[r2SCAN+rVV10] vacuum-separated Hf0.5Zr0.5O2 (011) slab containing 8 cation planes and constructed from the non-centrosymmetric orthorhombic structure (space group Pca2_1), polar axis c, Hf and Zr in alternate planes, with 2 × (O replaced by 2 F) on each face per 37 Å² cell (remark: not checked against measurements): avg. bond length (cation layer no. 7 from the +P surface) = 2.121 Å, avg. bond length (cation layer no. 8 from the +P surface) = 2.054 Å
[r2SCAN with HSE06 band edges] zinc-blende gallium monoarsenide, Pd_Ga defect, in the growth that favours it most, with chemical potentials relative to the elements of -0.62 eV for Pd and -0.7 eV for Ga (remark: not checked against measurements): energy of formation for net charge -2 with the electron chemical potential at the VBM = 3.60 eV
[B3LYP-D4/C-PCM with no outer waters] aqueous [CeCl(OH)(H2O)6]²⁺ ion, dodecahedral, singlet: O–H distance for the bond involving the most positive hydrogen atom = 0.971 Å, ZPE = 411.3 kJ/mol, CN_Ce = 8
[PBEsol ΔSCF on r2SCAN+rVV10 geometries] a-Si3N4 surface at coverages of 4.3 nm⁻² for NH2 and 4.3 nm⁻² for NH, surface N atom (bonded to 2 Si, and to Si of the adsorbate; 1.0 Å below the adsorbate-free surface's top heavy atom) beside the adsorbed product of the step N-H* + SiMe3(NMe2) → N-SiMe3* + HNMe2, coverage 0.86 per nm² (remark: its lab check passed, but had no case like this; one small patch, and a learned potential made the glass; the surface is metastable, as it has a lower form; the product may have lower forms): N 1s BE (vs. E_vac of the adsorbate-free surface, one-point calibration to experiment) = 400.97 eV, XPS chemical shift of N 1s from the substrate component = -0.20 eV
[rev-vdW-DF2//PBE0-D3(BJ)] gas-phase reaction cyclo[CH2CH2CH2CH2CH2CH2CHCH] → cyclo[CH2CH2CH2CH2CHCHCHCH] + H2 (remark: the same calculation in ωB97M-V missed its lab check on main-group barriers): transition-state enthalpy relative to reactants at 298 K, one step = 222.0 kJ/mol
[RPBE] D022 titanium trialuminide [I4/mmm, tetragonal], D022 structure (remark: not checked against measurements): squared Drude plasma frequency (ħω_p)² along a = 18.4 eV², c-axis Drude plasma energy squared = 15.3 eV²
[DD-RSH-CAM] wurtzite AlN [P63mc], C on N's site: minimum C–Al interatomic distance in charge state +1 = 1.98 Å, carbon displacement from the lattice site in the +1 charge state = 0.09 Å, minimum C–Al interatomic distance in charge state 0 = 1.94 Å, carbon displacement from the lattice site in the 0 charge state = 0.08 Å
[LAK on r2SCAN geometries] amorphous InGaZnO4 of low density (4.75 g/cm³), O atom (bonded to 2 In and 1 Ga; 3.47 Å from the defect) at an O vacancy holding one H (charge -1; as H on metal; the missing O was bonded to 3 In; nearest metals In at 1.6 Å, In at 1.9 Å, In at 2.1 Å, Zn at 3.0 Å and Zn at 3.3 Å) (remark: such values missed their lab check; a learned potential made the glass; it may ionize in a larger cell; metals trap two of the electrons, and in HSE06 such forms are almost never as stable as charge +1): C_Q(¹⁷O) = 4.88 MHz
[PBE0-D3(BJ)/SMD//B3LYP-D4 with no outer waters] aqueous conversion of [CuO(H2O)4]⁺ (square pyramidal, triplet) to [Cu(OH)2(H2O)2]⁺ (square planar, singlet), balanced by liquid water (remark: not checked against measurements): standard free energy change ΔG° at 25 °C = 18.8 kJ/mol
[PBE0-D3(BJ)//ωB97X-D3(BJ)] gaseous NH⁺, doublet, cation of: imidogen (remark: a ground state's spin is unsure): change in electronic energy from doublet to quartet = -0.11 eV
[r2SCAN+rVV10] a free-standing (-111) film of 5 cation layers cut from monoclinic (P21/c) ZrO2, at +3% biaxial strain, bare (remark: not checked against measurements): average bond length of 2-fold coordinated surface O = 1.99 Å, average Bader charge of 2-fold coordinated surface O = -1.21 e, average bond length of 3-fold coordinated surface O = 2.20 Å, average Bader charge of 3-fold coordinated surface O = -1.34 e, average bond length of 4-fold coordinated surface O = 2.24 Å, average Bader charge of 4-fold coordinated surface O = -1.36 e
[harmonic transition-state theory on optB88-vdW//rev-vdW-DF2] reaction Ru(chd)(CO)2* → Ru(chd)(CO)* + CO* on Ru(10-15), chd: 1,3-cyclohexadiene (remark: the same calculation in rev-vdW-DF2 missed its lab check on barriers): log10 of the forward rate constant in s⁻¹ at 200 °C = 12.5, log10 of the forward rate constant in s⁻¹ at 300 °C = 12.6, log10 of the forward rate constant in s⁻¹ at 400 °C = 12.7, 300 °C reverse rate constant per site at unit coverages, log10(k/s⁻¹) = 12.6